Computed values

TaTi8 (100) (space group No. 139), 8.7 Å thick layer / MS-PBEl / calculated VBM–CBM gap 0.0 eV
AlScYN3 (space group No. 8) / DD-r²SCANH / calculated VBM–CBM gap 1.9 eV
AuPdV (110) (space group No. 107), 9.7 Å thick layer / HSEsol / calculated VBM–CBM gap 0.0 eV
rocksalt SrPo (001), 13.5 Å thick layer / v2-sregTM / calculated VBM–CBM gap 1.9 eV